{"formula": "N", "sg": "Immm", "xc": "rev-vdW-DF2", "longest N–neighbour distance in the first coordination sphere [Å]": 1.111}
{"formula": "C4H12Br4CuN2", "sg": "C2/c", "case": "external pressure of 9 GPa", "xc": "HSE06+D3", "longest N–neighbour distance in the first coordination sphere [Å]": 1.031, "ΔV/V [%]": -25.43}
{"formula": "Zr3AlN", "sg": "Cmcm", "case": "uniaxial strain ∥ [010]: +3%", "xc": "r2SCAN meta-GGA", "longest N–neighbour distance in the first coordination sphere [Å]": 2.296, "⟨ε⊥⟩ [%]": -0.758}
{"formula": "Sr5N2Se2", "sg": "C2/m", "case": "at 6 GPa", "xc": "HSE06 hybrid DFT", "longest N–neighbour distance in the first coordination sphere [Å]": 2.747, "ΔV/V [%]": -10.16}
{"formula": "C4H4TlI3N2", "sg": "P-1", "case": "external pressure of 4 GPa", "xc": "r²SCAN+D3(BJ)", "longest N–neighbour distance in the first coordination sphere [Å]": 1.327, "ΔV/V [%]": -21.06}
{"formula": "C5H11NO2", "sg": "P21/c", "case": "external pressure of 2 GPa", "xc": "r²SCAN+D3(BJ)", "longest N–neighbour distance in the first coordination sphere [Å]": 1.017, "ΔV/V [%]": -11.79}
{"formula": "CBrN", "sg": "Pmmn", "case": "-0.8% biaxial strain parallel to (010)", "xc": "HSE06+D3", "longest N–neighbour distance in the first coordination sphere [Å]": 1.156, "strain perpendicular to the (010) plane [%]": 0.712}
{"formula": "HfZr2N", "sg": "Cmc21", "xc": "r2SCAN meta-GGA", "longest N–neighbour distance in the first coordination sphere [Å]": 2.314}
{"formula": "C6H10N4O", "sg": "P-1", "xc": "HSE06+D3", "longest N–neighbour distance in the first coordination sphere [Å]": 1.163}
{"formula": "C6H6N4O2", "sg": "P-1", "case": "+1.5% biaxial strain parallel to (001)", "xc": "HSE06+D3", "longest N–neighbour distance in the first coordination sphere [Å]": 1.334, "strain perpendicular to the (001) plane [%]": -1.748}
{"formula": "C5H5N3O", "sg": "P-1", "case": "at 6 GPa", "xc": "r²SCAN+D3(BJ)", "longest N–neighbour distance in the first coordination sphere [Å]": 1.332, "ΔV/V [%]": -18.36}
{"formula": "C13H10N4S5", "sg": "C2", "case": "external pressure of 1 GPa", "xc": "r²SCAN+D3(BJ)", "longest N–neighbour distance in the first coordination sphere [Å]": 1.443, "ΔV/V [%]": -6.605}
{"formula": "Hf3Zr2CrN6", "sg": "P2/m", "case": "uniaxial strain ∥ [100]: +1%", "xc": "DFT (PBEsol)", "longest N–neighbour distance in the first coordination sphere [Å]": 2.321, "⟨ε⊥⟩ [%]": -0.221}